First-principles data

Ti2Be2C3 [P-3m1] was studied in r2SCAN meta-GGA, where its formation energy equals -0.68 eV/atom.

Experimentally, IrO2 (P42/mnm) has a formation enthalpy of -249.4 kJ/mol (tetragonal, 298 K). Within r2SCAN meta-GGA, rutile IrO2 is found to have a formation energy of -0.95 eV/atom.

Within r2SCAN meta-GGA, CaMgN [R-3m] is found to have a formation energy of -0.75 eV/atom.

Within r2SCAN+rVV10, Ag3Cd3Ga11Te20 [P1] is found to have a formation energy of -0.36 eV/atom.

Within r2SCAN meta-GGA, LiBa2Mg2Ga5N8 [Pm] is found to have a formation energy of -0.70 eV/atom.

NdCdPO [P4/nmm] was studied in r2SCAN meta-GGA, where its formation energy equals -1.89 eV/atom.

ScZr2 [R-3m] was studied in r2SCAN meta-GGA, where its formation energy equals 0.05 eV/atom.

In the lab, BP (cubic, F-43m) shows a formation enthalpy of -0.598 eV/atom (298 K). Within r2SCAN+rVV10, BP [P63mc] is found to have a formation energy of -0.49 eV/atom.

Within r2SCAN+U, Tl2Ni2O7 [Fd-3m] is found to have a formation energy of -0.78 eV/atom.

TiNb4O5 [P4/mmm] was studied in DFT (PBEsol), where its formation energy equals -2.23 eV/atom.

Within r2SCAN meta-GGA, LiGaSi5As6 [P31m] is found to have a formation energy of -0.21 eV/atom.

Within r2SCAN+rVV10, Mg3VS4 [Pm-3m] is found to have a formation energy of -1.57 eV/atom.

NaPb2LaSnSe5 [Cm] was studied in r2SCAN meta-GGA, where its formation energy equals -1.15 eV/atom.

Within r2SCAN+rVV10, Tl4RaSe7 [Pc] is found to have a formation energy of -0.57 eV/atom.

Within r2SCAN+rVV10, K2AgAu2 [Cmce] is found to have a formation energy of -0.20 eV/atom.

Hg3Re8Se16 [P-1] was studied in r2SCAN+rVV10, where its formation energy equals -0.38 eV/atom.